Relaxed structures from a DFT study of interstitial P in Mg3CdTe4 (P-43m)

They can include metastable forms and reference structures, such as a clean host or a free molecule. Learned potentials proposed many of the starting structures, and made any amorphous part.

A periodic cell (Cd12Mg36PTe48, charge -1), relaxed in r2SCAN+rVV10:
97
Lattice="6.4584 12.9167 6.4584 6.4584 6.4584 -12.9167 -6.4584 12.9167 -6.4584" pbc="T T T"
P 0.88 20.246 -17.165
Mg 3.202 25.69 -16.165
Mg 3.217 12.928 -16.143
Mg -0.019 16.184 -16.119
Mg 2.998 19.394 -16.138
Te 4.774 27.422 -14.575
Te 4.835 14.522 -14.537
Te 4.794 20.918 -14.478
Te 1.636 17.626 -14.413
Mg 3.275 9.669 -12.898
Cd 0.034 12.925 -12.922
Cd 6.469 12.872 -12.891
Mg 3.28 16.085 -12.859
Cd -0.005 19.376 -12.932
Cd 6.469 19.371 -12.87
Mg 3.223 22.597 -12.915
Cd 6.452 25.854 -12.908
Te 1.719 14.471 -11.26
Te 8.106 14.505 -11.264
Te -1.641 17.738 -11.269
Te 1.634 21.006 -11.261
Te 4.824 24.2 -11.268
Te 8.08 27.485 -11.264
Te 4.897 11.205 -11.247
Te 4.866 17.701 -11.245
Te 8.112 21.011 -11.25
Mg 0.096 16.154 -9.778
Mg 3.295 6.444 -9.67
Mg 6.503 9.464 -9.698
Mg 0.011 9.662 -9.666
Mg 3.289 12.832 -9.658
Mg 6.478 16.097 -9.659
Mg 3.276 19.381 -9.713
Mg 9.7 19.372 -9.664
Mg 6.47 22.614 -9.679
Mg 3.229 25.841 -9.684
Te -1.539 14.541 -8.239
Te 1.6 11.295 -8.065
Te 4.804 14.546 -8.063
Te 8.091 17.727 -8.081
Te 1.681 17.758 -8.125
Te 4.843 21.011 -8.084
Te 1.633 24.209 -8.086
Te 8.122 24.182 -8.079
Te 4.822 27.457 -8.074
Te 4.724 8.112 -7.963
Te 8.009 11.259 -8.026
Mg -2.872 16.521 -6.878
Cd 0.212 19.591 -6.553
Cd -0.004 6.475 -6.458
Mg 9.647 16.08 -6.452
Mg 3.287 22.658 -6.471
Mg -3.245 9.73 -6.422
Mg 3.165 9.73 -6.394
Cd -6.413 12.944 -6.419
Cd -0.046 12.941 -6.43
Cd 6.437 12.91 -6.419
Mg 3.207 16.15 -6.435
Cd 6.478 19.376 -6.431
Te -1.393 17.984 -4.927
Te 1.547 8.164 -4.8
Te 4.771 11.322 -4.776
Te -1.709 11.353 -4.785
Te 8.048 14.544 -4.78
Te 1.588 14.577 -4.799
Te 11.209 17.654 -4.837
Te 4.804 17.758 -4.808
Te 8.121 20.999 -4.8
Te 1.734 21.125 -4.779
Te 4.876 24.206 -4.82
Te -3.805 15.554 -4.591
Mg 3.23 6.548 -3.317
Mg 6.464 9.729 -3.261
Mg 3.227 25.822 -3.261
Mg -0.076 9.75 -3.2
Mg 3.176 12.947 -3.194
Mg -0.162 16.113 -3.244
Mg 6.447 16.172 -3.206
Mg 3.198 19.364 -3.187
Mg -0.029 22.608 -3.19
Te 1.602 4.924 -1.788
Te 4.836 8.136 -1.674
Te 1.629 11.272 -1.601
Te 4.802 14.571 -1.623
Te 1.562 17.713 -1.649
Te 8.087 17.755 -1.618
Te 4.792 21.023 -1.611
Te 1.631 24.216 -1.645
Mg 3.224 9.655 0.012
Cd 6.432 12.916 -0.003
Mg 9.681 16.148 0.001
Mg 3.181 16.162 -0.009
Te 4.813 11.27 1.637
Te 8.08 14.545 1.62
Te 4.791 17.753 1.609
Mg 6.429 16.146 3.186
Te 4.853 14.544 4.814

A periodic cell (Cd12Mg36PTe48, charge +1), relaxed in r2SCAN+rVV10:
97
Lattice="6.4584 12.9167 6.4584 6.4584 6.4584 -12.9167 -6.4584 12.9167 -6.4584" pbc="T T T"
Te 1.587 20.904 -17.445
Mg 3.242 25.832 -16.124
Mg 0.203 16.033 -15.979
Mg 3.311 19.171 -16.017
Te 4.78 21.013 -14.588
Te 4.817 14.526 -14.521
Te 1.675 17.701 -14.376
Cd 0.083 12.871 -12.954
Cd 6.38 19.331 -12.98
Mg 3.359 9.571 -12.902
Cd 6.458 12.907 -12.891
Mg -3.186 16.131 -12.936
Mg 3.252 22.594 -12.875
Mg 3.274 16.073 -12.797
Cd 0.007 19.382 -12.798
P 5.729 7.158 -11.695
Te 4.88 11.227 -11.256
Te 4.866 24.187 -11.269
Te 1.644 14.473 -11.224
Te -1.625 17.681 -11.244
Te 4.871 17.707 -11.232
Te 1.681 21.005 -11.223
Mg 0.059 9.689 -9.731
Mg 3.28 12.865 -9.652
Mg -0.009 16.069 -9.657
Mg 3.249 19.324 -9.657
Mg 0.017 22.597 -9.662
Mg 6.493 22.585 -9.672
Mg 3.27 25.815 -9.692
Mg 6.525 16.128 -9.639
Mg 3.215 6.518 -9.519
Mg 6.436 9.757 -9.486
Te 1.665 11.245 -8.069
Te -1.685 14.481 -8.071
Te 4.866 14.534 -8.077
Te 1.633 17.671 -8.1
Te 8.164 17.768 -8.075
Te 4.858 20.973 -8.101
Te 8.178 24.118 -8.063
Te 1.662 24.2 -8.1
Te 4.868 27.434 -8.088
Te 8.139 11.341 -7.996
Te 4.833 8.114 -7.941
Cd 0.002 6.573 -6.522
Cd 0.026 12.891 -6.464
Mg -3.338 16.038 -6.478
Mg 3.249 16.112 -6.456
Mg 9.806 16.227 -6.466
Cd -0.078 19.252 -6.509
Mg 3.228 22.551 -6.498
Cd 6.534 13.014 -6.374
Cd 6.473 19.368 -6.436
Mg 3.248 9.732 -6.344
Te 1.619 20.894 -4.936
Te 4.886 24.137 -4.911
Te 1.651 8.069 -4.79
Te -1.606 11.233 -4.837
Te 4.887 11.336 -4.781
Te 1.637 14.534 -4.826
Te 8.22 14.659 -4.788
Te -1.743 17.645 -4.843
Te 4.848 17.71 -4.832
Te 8.16 20.957 -4.817
Te 11.402 17.751 -4.513
Mg -0.01 22.482 -3.383
Mg 3.327 25.791 -3.359
Mg -0.02 16.123 -3.263
Mg 3.223 19.343 -3.274
Mg -3.193 6.401 -3.206
Mg 3.226 6.395 -3.213
Mg 0.007 9.636 -3.207
Mg 3.224 12.913 -3.212
Mg 6.483 16.165 -3.207
Te 1.762 24.022 -1.861
Te 4.817 8.054 -1.661
Te 1.606 17.736 -1.686
Te 4.808 21.044 -1.727
Te 1.588 4.772 -1.63
Te 1.623 11.261 -1.646
Te 4.83 14.56 -1.649
Te 8.083 17.741 -1.577
Te -1.591 21.024 -1.628
Mg 3.217 9.645 -0.038
Cd 6.456 12.912 -0.041
Mg 3.208 16.152 -0.049
Cd 0.023 19.356 0
Mg 3.261 22.55 0.019
Te 1.536 14.564 1.502
Te 4.805 17.833 1.495
Te 1.658 8.078 1.647
Te 4.829 11.243 1.57
Te 8.134 14.516 1.585
Te 1.675 20.964 1.641
Mg 3.095 12.864 3.004
Mg 6.519 16.28 2.98
Te 4.623 14.772 4.299
Cd 6.411 12.952 5.37

A periodic cell (Cd12Mg36PTe48, charge +3), relaxed in r2SCAN+rVV10:
97
Lattice="6.4584 12.9167 6.4584 6.4584 6.4584 -12.9167 -6.4584 12.9167 -6.4584" pbc="T T T"
Te 1.647 21.047 -17.634
Mg 3.299 19.315 -16.059
Te 1.61 17.703 -14.59
Te 4.773 27.421 -14.578
Mg 3.23 16.161 -12.91
Mg 3.287 22.484 -12.933
Cd 0.176 19.179 -12.723
Te 4.704 11.443 -11.402
Te 4.767 24.197 -11.358
Te 1.535 14.633 -11.321
Te 8.088 14.566 -11.265
Te -1.71 17.739 -11.285
Te 4.817 17.771 -11.301
Te 1.633 21.032 -11.262
Mg 6.415 22.619 -9.767
Mg 3.277 9.747 -9.734
P 6.58 9.675 -9.732
Mg 3.151 13.126 -9.709
Mg -0.052 16.198 -9.655
Mg 6.462 16.209 -9.712
Mg 3.243 19.384 -9.67
Mg 3.197 25.79 -9.715
Mg 6.426 29.006 -9.712
Mg -0.007 22.598 -9.636
Te 8.05 11.141 -8.183
Te 7.999 24.254 -8.162
Te 4.929 8.108 -8.108
Te 1.636 11.302 -8.101
Te -1.706 14.563 -8.101
Te 4.832 14.602 -8.121
Te 1.626 17.763 -8.096
Te 8.127 17.762 -8.107
Te 4.805 21.071 -8.096
Te 1.621 24.199 -8.086
Te 4.765 27.462 -8.141
Cd 6.31 19.256 -6.613
Mg 9.615 22.655 -6.648
Cd 6.389 12.929 -6.499
Mg 9.679 16.117 -6.488
Mg -3.21 16.235 -6.465
Mg 3.238 16.194 -6.47
Cd 0.024 19.43 -6.464
Cd 12.861 19.397 -6.467
Cd 6.397 25.872 -6.487
Mg 3.187 22.622 -6.434
Mg 3.23 9.738 -6.333
Cd -0.139 13.092 -6.319
Te 1.616 8.079 -4.857
Te -1.658 11.266 -4.853
Te 8.09 14.499 -4.892
Te 11.294 17.711 -4.858
Te 4.869 11.293 -4.808
Te 1.702 14.549 -4.832
Te -1.579 17.729 -4.847
Te 4.831 17.749 -4.795
Te 1.616 21.041 -4.791
Te 8.101 21.038 -4.833
Te 4.8 24.233 -4.836
Mg 0.008 9.7 -3.252
Mg 6.488 16.106 -3.266
Mg -3.201 19.348 -3.328
Mg 9.684 19.254 -3.28
Mg 3.173 25.828 -3.251
Mg 3.207 6.485 -3.219
Mg 3.25 12.904 -3.197
Mg 0.055 16.148 -3.246
Mg 3.194 19.38 -3.234
Mg -0.046 22.612 -3.204
Mg 6.326 22.613 -3.231
Te 1.61 4.809 -1.654
Te -1.686 8.124 -1.688
Te -1.566 14.528 -1.666
Te 4.839 14.563 -1.654
Te 4.797 8.094 -1.627
Te 1.642 11.258 -1.647
Te 1.638 17.74 -1.637
Te 8.076 17.75 -1.648
Te 4.784 21.008 -1.632
Te 1.595 24.239 -1.608
Cd 0.123 6.646 -0.177
Mg 3.241 9.708 0.013
Cd 0.055 12.906 0.005
Cd 6.44 12.918 -0.009
Mg 3.235 16.141 -0.027
Mg 9.656 16.124 -0.036
Cd -0.003 19.374 -0.026
Cd 6.413 19.365 -0.017
Mg 3.18 22.601 -0.023
Te 4.821 11.296 1.64
Te 1.642 14.572 1.625
Te 8.08 14.555 1.615
Te 4.808 17.739 1.62
Te 1.614 21.007 1.609
Mg 3.238 12.947 3.197
Mg 6.444 16.145 3.178
Mg 3.204 19.366 3.182
Te 4.826 14.58 4.811

A periodic cell (Cd12Mg36PTe48, atomic moments summing to 0.5 μB), relaxed in r2SCAN+rVV10:
97
Lattice="6.4584 12.9167 6.4584 6.4584 6.4584 -12.9167 -6.4584 12.9167 -6.4584" pbc="T T T"
P 0.887 20.253 -17.218
Mg 3.059 19.359 -16.022
Te 4.803 27.448 -14.564
Te 4.829 14.521 -14.542
Te 4.818 20.97 -14.508
Te 1.583 17.627 -14.436
Mg 3.254 9.672 -12.893
Cd 0.02 12.915 -12.925
Cd 6.452 12.892 -12.875
Mg 3.273 16.09 -12.874
Cd -0.017 19.368 -12.89
Cd 6.479 19.365 -12.884
Mg 3.234 22.608 -12.902
Cd 6.455 25.848 -12.905
Te 1.706 14.478 -11.276
Te 8.102 14.524 -11.269
Te -1.653 17.725 -11.256
Te 4.845 17.721 -11.27
Te 1.635 21.008 -11.275
Te 8.105 21.011 -11.262
Te 4.83 24.2 -11.269
Te 8.083 27.477 -11.262
Te 4.902 11.186 -11.233
Mg 0.091 16.141 -9.77
Mg 3.273 12.84 -9.666
Mg 6.462 16.117 -9.676
Mg 3.263 19.381 -9.705
Mg 9.69 19.365 -9.676
Mg 6.469 22.607 -9.677
Mg 3.221 25.829 -9.688
Mg 9.676 25.829 -9.685
Mg 6.41 29.053 -9.681
Mg 6.459 9.526 -9.571
Te -1.539 14.518 -8.219
Te 1.596 11.292 -8.072
Te 4.801 14.548 -8.086
Te 8.081 17.731 -8.093
Te 1.666 17.752 -8.122
Te 4.834 21.011 -8.092
Te 1.63 24.203 -8.089
Te 8.117 24.18 -8.078
Te 4.807 27.445 -8.074
Te 4.713 8.057 -7.987
Te 8.053 11.282 -8.042
Mg -2.838 16.547 -6.931
Mg 9.626 16.081 -6.471
Cd 12.888 19.338 -6.469
Cd 0.19 19.572 -6.545
Mg 3.279 22.651 -6.475
Mg -3.247 9.708 -6.428
Mg 3.169 9.729 -6.415
Cd -0.036 12.918 -6.413
Cd 6.424 12.926 -6.432
Mg 3.21 16.144 -6.449
Cd 6.462 19.372 -6.446
Te -1.431 17.946 -4.908
Te 1.556 8.155 -4.821
Te 4.791 11.3 -4.803
Te -1.735 11.358 -4.775
Te 8.052 14.535 -4.795
Te 1.601 14.565 -4.808
Te 11.192 17.646 -4.839
Te 4.805 17.746 -4.822
Te 8.104 20.998 -4.809
Te 1.722 21.11 -4.786
Te 4.86 24.204 -4.818
Te -3.875 15.509 -4.631
Mg 3.221 6.548 -3.312
Mg 6.465 9.719 -3.252
Mg 3.218 25.824 -3.27
Mg -0.072 9.734 -3.212
Mg 3.193 12.928 -3.212
Mg -0.062 16.152 -3.234
Mg 6.436 16.154 -3.219
Mg -3.228 19.316 -3.238
Mg 9.689 19.332 -3.232
Mg 3.222 19.371 -3.206
Mg -0.02 22.619 -3.211
Mg 6.461 22.582 -3.215
Te 1.587 4.928 -1.762
Te 4.828 8.125 -1.67
Te 1.623 11.269 -1.624
Te 4.799 14.556 -1.633
Te 1.601 17.736 -1.639
Te 8.07 17.737 -1.62
Te 4.799 21.025 -1.614
Te 1.638 24.214 -1.638
Mg 3.222 9.668 0.001
Cd 6.431 12.912 -0.012
Mg 3.201 16.149 -0.008
Mg 9.674 16.142 -0.002
Cd 6.445 19.381 -0.003
Te 4.81 11.273 1.63
Te 8.076 14.541 1.616
Te 4.799 17.742 1.618
Mg 6.437 16.136 3.187
Te 4.839 14.55 4.82

A periodic cell (Cd12Mg36PTe48, charge +2, atomic moments summing to 0.5 μB), relaxed in r2SCAN+rVV10:
97
Lattice="6.4584 12.9167 6.4584 6.4584 6.4584 -12.9167 -6.4584 12.9167 -6.4584" pbc="T T T"
Te 1.605 20.983 -17.767
Te 1.62 17.716 -14.519
Te 4.838 20.971 -14.488
Te 4.85 27.48 -14.517
Mg 3.207 9.683 -12.891
Cd 6.456 12.923 -12.886
Mg 3.234 16.1 -12.921
Cd -0.005 19.361 -12.886
Cd 6.465 25.84 -12.868
Mg 3.183 22.632 -12.831
Te 4.826 11.271 -11.284
Te 1.648 14.522 -11.287
Te 8.101 14.557 -11.272
Te -1.639 17.716 -11.28
Te 4.81 17.715 -11.283
Te 8.098 21.049 -11.275
Te 4.827 24.197 -11.262
Te 1.623 20.988 -11.25
Mg 3.232 12.901 -9.683
Mg 0.001 16.114 -9.731
Mg 6.474 16.149 -9.662
Mg 3.246 19.365 -9.683
Mg 9.678 19.381 -9.689
Mg 6.435 22.599 -9.654
Mg 3.227 25.819 -9.662
Mg 6.48 29.022 -9.672
Mg 6.392 9.727 -9.622
Mg 9.654 12.989 -9.609
Te 4.83 8.062 -8.08
Te 1.657 11.251 -8.1
Te -1.595 14.49 -8.123
Te 4.817 14.555 -8.106
Te 1.663 17.671 -8.121
Te 8.11 17.744 -8.083
Te 4.816 20.986 -8.08
Te 1.635 24.179 -8.076
Te 8.1 24.177 -8.093
Te 4.829 27.456 -8.093
Te 8.066 11.308 -8.043
Mg -3.21 16.123 -6.656
Cd 0.229 19.571 -6.705
Mg 3.236 9.668 -6.456
Cd 0.042 12.869 -6.469
Cd 6.463 19.366 -6.453
Mg 3.243 22.598 -6.451
Cd 6.466 25.819 -6.473
Mg 3.234 29.05 -6.472
Cd 6.417 12.98 -6.402
Mg 3.265 16.132 -6.433
Mg 9.684 16.147 -6.436
Te -1.618 17.782 -4.861
Te 1.643 8.082 -4.828
Te -1.599 11.251 -4.839
Te 4.822 11.269 -4.826
Te 1.653 14.519 -4.834
Te 8.112 14.554 -4.799
Te 4.841 17.727 -4.815
Te 11.297 17.731 -4.782
Te 1.651 20.993 -4.79
Te 8.094 20.993 -4.819
Te 4.845 24.177 -4.836
P -2.943 15.865 -3.59
Mg 3.223 6.434 -3.261
Mg 3.244 25.816 -3.282
Mg -3.21 6.423 -3.214
Mg 0.01 9.641 -3.223
Mg 6.457 9.703 -3.226
Mg -3.207 12.761 -3.214
Mg 3.264 12.911 -3.225
Mg 0.134 16.12 -3.211
Mg 6.469 16.141 -3.213
Mg 3.266 19.345 -3.213
Mg 9.669 19.377 -3.218
Mg -0.01 22.599 -3.238
Mg 6.465 22.588 -3.231
Te 4.783 8.101 -1.656
Te 1.668 11.247 -1.663
Te 1.693 24.157 -1.66
Te 1.608 4.839 -1.647
Te -1.621 8.069 -1.628
Te 4.831 14.544 -1.633
Te 8.102 17.732 -1.631
Te 1.638 17.759 -1.606
Te 4.834 21.001 -1.637
Mg 3.247 9.695 0.038
Cd 6.469 12.915 -0.006
Mg 3.258 16.146 -0.011
Cd 6.47 19.367 -0.009
Mg 3.249 22.556 0.018
Cd 0.17 12.758 0.136
Te 4.833 11.298 1.648
Te 8.107 14.542 1.624
Te 4.834 17.737 1.623
Te 1.662 20.992 1.659
Mg 6.476 16.142 3.185
Te 4.816 14.593 4.806
Cd 6.258 12.685 6.212

A periodic cell (Cd6Mg18PTe24, charge -1), relaxed in r2SCAN+rVV10 with forces of up to 0.16 eV/Å left:
49
Lattice="6.4584 -6.4584 6.4584 6.4584 -6.4584 -6.4584 6.4584 12.9167 0" pbc="T T T"
Te 7.986 -4.842 -4.948
Te 11.187 4.84 -4.911
Te 8.262 1.572 -4.62
Mg 9.664 -6.367 -3.255
Mg 12.845 3.274 -3.297
Mg 9.661 6.48 -3.264
Mg 6.502 -3.307 -3.168
Mg 12.676 -3.21 -3.211
Mg 9.809 -0.103 -3.094
P 10.539 -4.246 -2.408
Te 14.482 -1.515 -1.736
Te 4.79 1.668 -1.715
Te 8.003 4.849 -1.743
Te 14.534 4.834 -1.702
Te 7.962 -1.538 -1.602
Te 11.29 1.707 -1.593
Te 11.245 8.068 -1.615
Te 12.286 -4.587 -0.612
Mg 9.716 -3.256 -0.242
Cd 6.406 6.577 -0.165
Mg 16.104 3.216 -0.073
Mg 9.561 3.265 -0.05
Mg 3.209 -3.157 -0.048
Mg 15.938 -3.216 -0.044
Cd 12.882 0.012 0.023
Cd 6.374 0.101 0.003
Mg 3.26 3.205 0.012
Cd 12.912 6.431 -0.026
Cd 13.22 -6.96 0.331
Te 8.13 -4.816 1.51
Te 4.836 4.959 1.485
Te 8.028 8.173 1.536
Te 4.79 -1.593 1.623
Te 11.131 -1.528 1.605
Te 14.521 1.673 1.62
Te 11.196 4.861 1.57
Te 11.213 -8.27 1.729
Te 7.971 1.735 1.653
Mg 6.479 -3.238 3.107
Mg 12.832 -3.219 3.06
Mg 9.614 6.539 3.137
Mg 9.678 -6.426 3.156
Mg 9.594 0.108 3.211
Mg 12.856 3.295 3.156
Te 8.056 -8.051 4.75
Te 4.789 -4.776 4.707
Te 8.162 -1.746 4.736
Te 11.182 1.772 4.756
Cd 12.808 6.461 6.353

A periodic cell (Cd6Mg18PTe24, charge +1), relaxed in r2SCAN+rVV10 with forces of up to 0.17 eV/Å left:
49
Lattice="6.4584 -6.4584 6.4584 6.4584 -6.4584 -6.4584 6.4584 12.9167 0" pbc="T T T"
Te 8.107 -4.917 -4.801
Te 11.344 -1.621 -4.784
Te 11.273 4.808 -4.812
Mg 6.366 -3.299 -3.389
Mg 9.722 0.178 -3.449
Mg 9.749 -6.556 -3.279
Mg 12.912 3.223 -3.23
Mg 9.679 6.412 -3.212
Mg 6.493 3.131 -3.032
Te 7.868 -1.356 -2.11
Te 11.308 -4.865 -1.702
Te 4.822 -4.812 -1.654
Te 14.561 -1.651 -1.718
Te 14.583 4.787 -1.656
Te 11.298 -11.271 -1.594
Te 11.227 1.653 -1.644
Te 8.107 4.824 -1.565
Te 8.066 11.191 -1.592
Te 4.792 1.648 -1.474
Mg 9.635 -2.928 -0.798
Cd 12.871 -0.053 -0.16
Cd 6.513 -6.431 -0.11
Mg 16.165 -3.169 -0.055
Mg 3.256 -3.256 0.043
Cd 6.534 -0.05 0.011
Mg 16.035 3.11 0.01
Cd 6.473 6.497 0.02
Cd 6.447 12.878 -0.002
Mg 3.203 3.259 0.143
Mg 9.739 3.273 0.069
Cd 12.806 -6.412 0.164
P 8.742 -2.527 1.47
Te 11.125 -8.134 1.611
Te 14.485 -4.654 1.569
Te 4.948 -1.723 1.637
Te 14.439 1.479 1.637
Te 8.189 1.558 1.627
Te 11.384 4.893 1.637
Te 8.11 8.097 1.666
Te 11.224 -1.802 1.752
Te 8.143 -4.962 1.854
Mg 6.522 3.154 3.163
Mg 12.899 3.176 3.224
Mg 9.742 6.494 3.228
Mg 6.569 -3.178 3.382
Mg 9.618 -0.091 3.357
Mg 9.814 -6.583 3.468
Te 11.262 1.611 4.831
Te 8.046 -1.576 5.072

A periodic cell (Cd6Mg18PTe24, charge +1), relaxed in r2SCAN+rVV10 with forces of up to 0.13 eV/Å left:
49
Lattice="6.4584 -6.4584 6.4584 6.4584 -6.4584 -6.4584 6.4584 12.9167 0" pbc="T T T"
Cd 6.383 -6.355 -6.252
Te 11.109 4.847 -4.859
Te 8.1 -4.664 -4.824
Te 11.296 -1.641 -4.795
Te 8.032 1.512 -4.803
Mg 9.763 -6.326 -3.374
Mg 12.782 3.188 -3.425
Mg 12.932 -3.207 -3.196
Mg 9.705 -0.035 -3.193
Mg 6.484 3.192 -3.201
Mg 6.573 -3.319 -2.961
Mg 9.81 6.426 -3.016
Te 14.316 5.052 -2.101
Te 11.271 -4.8 -1.611
Te 14.594 -1.613 -1.628
Te 4.822 1.601 -1.638
Te 11.276 1.69 -1.642
Te 8.1 4.797 -1.591
Te 8.169 -1.611 -1.503
Te 4.822 -4.788 -1.449
Te 1.596 -1.559 -1.314
Mg 15.925 3.354 -0.742
Cd 12.936 -6.492 -0.145
Cd 12.953 0.07 -0.108
Cd 6.575 -6.491 0.024
Mg 16.048 -3.308 0.015
Cd 6.492 0.069 0.036
Mg 3.286 3.271 -0.037
Cd 6.466 6.436 0.026
Mg 9.798 -3.181 0.115
Mg 9.723 3.256 0.063
Mg 3.225 -3.195 0.183
P 8.928 -8.764 1.524
Te 8.235 -4.9 1.657
Te 4.927 -1.612 1.688
Te 11.435 -1.527 1.672
Te 8.13 1.679 1.685
Te 11.427 4.772 1.663
Te 8.11 8.017 1.694
Te 11.416 -8.209 1.757
Te 14.687 1.689 1.8
Mg 6.563 -3.284 3.185
Mg 9.756 0.058 3.234
Mg 9.783 6.396 3.208
Mg 9.658 -6.636 3.349
Mg 13.01 3.321 3.446
Te 4.879 -4.83 4.786
Te 8.157 -1.642 4.76
Te 11.31 1.656 4.888

A periodic cell (Cd6Mg18PTe24, charge +3), relaxed in r2SCAN+rVV10 with forces of up to 0.11 eV/Å left:
49
Lattice="6.4584 -6.4584 6.4584 6.4584 -6.4584 -6.4584 6.4584 12.9167 0" pbc="T T T"
Te 8.139 -4.769 -4.804
Te 11.239 -1.686 -4.809
Te 11.278 4.84 -4.764
Mg 9.678 -6.631 -3.239
Mg 6.258 -3.232 -3.241
P 9.691 -3.233 -3.242
Mg 9.691 0.174 -3.245
Mg 12.91 3.228 -3.217
Mg 9.644 6.463 -3.213
Te 11.24 -4.77 -1.698
Te 8.132 -1.681 -1.699
Te 4.847 1.599 -1.706
Te 11.28 -11.233 -1.606
Te 1.675 -1.657 -1.613
Te 14.581 -1.595 -1.616
Te 11.302 1.645 -1.617
Te 8.1 4.779 -1.608
Te 14.528 4.803 -1.619
Te 11.261 8.048 -1.613
Mg 3.228 3.232 -0.2
Cd 6.643 6.635 -0.152
Mg 16.172 -3.163 0.007
Cd 12.946 0.03 -0.002
Mg 16.073 3.193 0.011
Mg 9.76 3.264 0.008
Cd 12.895 6.421 0.003
Mg 9.667 9.62 0.004
Cd 13.096 -6.627 0.18
Mg 9.686 -3.221 0.164
Cd 6.303 0.15 0.163
Te 11.197 -8.064 1.596
Te 8.06 -4.848 1.624
Te 14.531 -4.741 1.611
Te 4.838 -1.704 1.608
Te 11.319 -1.603 1.629
Te 8.172 1.611 1.593
Te 14.528 1.634 1.674
Te 11.303 4.824 1.673
Te 8.1 8.087 1.699
Mg 9.627 -6.454 3.221
Mg 6.46 -3.273 3.222
Mg 12.906 -3.181 3.232
Mg 9.746 0.005 3.219
Mg 6.657 3.24 3.215
Mg 9.733 6.459 3.246
Mg 12.912 3.225 3.257
Te 8.072 -1.601 4.74
Te 11.244 1.645 4.857
Cd 12.74 6.276 6.293

A periodic cell (Cd6Mg18PTe24, charge +3), relaxed in r2SCAN+rVV10:
49
Lattice="6.4584 -6.4584 6.4584 6.4584 -6.4584 -6.4584 6.4584 12.9167 0" pbc="T T T"
Te 11.387 4.849 -4.757
Te 8.233 -4.73 -4.742
Te 11.166 -1.791 -4.75
P 10.749 -4.289 -4.301
Mg 9.541 0.037 -3.152
Mg 12.913 3.138 -3.217
Mg 9.716 6.452 -3.221
Mg 9.573 -6.796 -3.082
Mg 6.378 -3.133 -3.14
Te 11.173 -4.693 -1.776
Te 1.745 -1.7 -1.665
Te 11.267 1.563 -1.653
Te 8.163 4.713 -1.698
Te 11.38 -11.232 -1.564
Te 7.964 -1.541 -1.583
Te 4.795 1.658 -1.639
Te 11.309 8.063 -1.625
Te 14.692 -1.51 -1.463
Te 14.441 4.677 -1.492
Mg 3.081 3.351 -0.365
Cd 6.793 6.602 -0.264
Mg 9.538 -3.088 0.03
Mg 9.763 3.219 -0.002
Mg 9.704 9.614 0.026
Cd 13.041 -6.588 0.097
Mg 16.24 -3.206 0.089
Cd 6.374 0.089 0.095
Cd 12.9 0.052 0.064
Mg 16.13 3.142 0.074
Cd 12.864 6.435 0.064
Te 11.262 -8.072 1.596
Te 8.107 -4.841 1.599
Te 14.526 -4.799 1.592
Te 4.778 -1.639 1.642
Te 11.272 -1.644 1.609
Te 8.096 1.696 1.634
Te 14.544 1.607 1.714
Te 11.283 4.788 1.694
Te 8.133 8.024 1.696
Mg 6.442 -3.27 3.142
Mg 9.687 -6.434 3.209
Mg 12.875 -3.228 3.203
Mg 9.763 0.078 3.153
Mg 12.922 3.208 3.268
Mg 6.81 3.393 3.348
Mg 9.803 6.475 3.292
Te 7.986 -1.486 4.612
Te 11.286 1.602 4.898
Cd 12.846 6.209 6.241

A periodic cell (Cd6Mg18PTe24, charge +3), relaxed in r2SCAN+rVV10 with forces of up to 0.17 eV/Å left:
49
Lattice="6.4584 -6.4584 6.4584 6.4584 -6.4584 -6.4584 6.4584 12.9167 0" pbc="T T T"
Te 8.14 -4.922 -4.995
Te 11.33 -1.656 -4.787
Te 8.12 1.596 -4.816
Te 11.288 4.787 -4.756
Mg 6.501 -3.263 -3.299
Mg 9.796 -6.5 -3.247
Mg 9.7 -0.038 -3.236
Mg 13.092 3.12 -3.153
Mg 6.546 3.228 -3.244
Mg 9.673 6.476 -3.061
Te 8.121 -8.037 -1.672
Te 4.865 -4.767 -1.655
Te 8.142 -1.719 -1.693
Te 11.291 1.652 -1.692
Te 11.306 -4.822 -1.649
Te 14.605 -1.625 -1.624
Te 4.965 1.635 -1.621
Te 8.142 4.772 -1.59
Te 1.722 -1.441 -1.501
Mg 3.381 3.259 -0.085
Mg 9.703 -9.524 0.018
Cd 6.481 -6.409 -0.03
Cd 12.925 -6.438 -0.003
Mg 16.189 -3.399 -0.008
Mg 9.729 -3.234 -0.016
P 0.153 0.011 0.024
Cd 6.582 -0.046 -0.043
Cd 12.762 -0.003 0
Cd 16.199 0.026 0.027
Mg 9.743 3.192 0.023
Cd 6.507 6.383 0.026
Mg 3.337 -3.223 0.072
Te 8.151 -4.852 1.608
Te 4.928 -1.635 1.639
Te 8.184 1.581 1.633
Te 11.394 4.8 1.592
Te 8.162 8.075 1.599
Te 11.325 -8.079 1.66
Te 11.309 -1.68 1.661
Te 14.542 1.677 1.655
Mg 6.728 -3.08 3.122
Mg 6.458 3.102 3.129
Mg 9.773 6.419 3.097
Mg 9.824 -6.335 3.211
Mg 9.77 -0.003 3.249
Mg 12.906 3.398 3.398
Te 4.983 -4.819 4.847
Te 11.412 1.608 4.83
Te 8.174 -1.589 4.888
